Simulation summary

compound  space group  case  method  result  experimental value
A15 Mo3Ge (211) surface  Pm-3n  -  r²SCAN  surface energy γ 2.5 J/m^2  -
K2HgCl2F2  I4/mmm  -  HSE06  calculated smallest direct band-gap energy E_g,dir 4.58 eV  -
NdRh2P2  P4/nmm  -  r²SCAN  V/N 16 Å3/atom  -
PrGaO3  R-3c  ion: O, by: vacancy, directions: 3  r²SCAN (on a learned potential's structures, which DFT didn't relax again where its forces were small, with any size correction from that potential's own relaxations)  3D O vacancy migration barrier 0.45 eV  -
spinel CdAl2Se4  -  -  r²SCAN  density ρ 4.99 g/cm3; energy relative to competing phases 58 meV per atom; cohesive energy E_c 3.54 eV/atom  density = 5.13 g/cm³ (spinel, metastable high-pressure phase, X-ray density)
TiZn  P4/mmm  -  r²SCAN  V/N 15 Å3/atom  -
BeAl3As3I2  C2221  -  HSE06+D3  net magnetization 0.0 μB/atom  -
+0.5%-strained HO–Si(O)(O)–O–Si–Br dimer structure  -  -  GGA-PBE  destabilization energy from strain and crowding 0.34 eV per dimer  -
NbBrCl  P-1  -  HSE06+D3  calculated smallest direct band-gap energy E_g,dir 1.04 eV; density ρ 5.49 g/cm3; energy relative to competing phases 80 meV per atom  -
Ac2C2Te (111) surface  C2/m  -  r²SCAN+rVV10  surface energy γ 0.7 J/m^2  -
Na2Sc3Au4  I4/mmm  -  r²SCAN+rVV10  calculated VBM–CBM gap 0.0 eV  -
CN|Si2Ge1|H at +1% strain with 12×10¹² holes per cm²  -  -  VASP (PBE, rigid bands)  electric-field-induced band gap shift -92 meV; capacitance-equivalent SiO₂ thickness 1.83 nm  -
Y5IrPt2As2  Cmcm  nonmagnetic calculation  r²SCAN+rVV10  V/N 23 Å3/atom  -
Lu3Zr4Pd8  I4/mmm  nonmagnetic calculation  r²SCAN  density ρ 10.16 g/cm3; cohesive energy E_c 5.33 eV/atom; N(E_F) 0.854 per eV per atom  -
LaPtGe3  I4mm  -  r²SCAN  V/N 20 Å3/atom  -
ArTl2BaO2  R-3m  -  rev-vdW-DF2  V/N 27 Å3/atom  -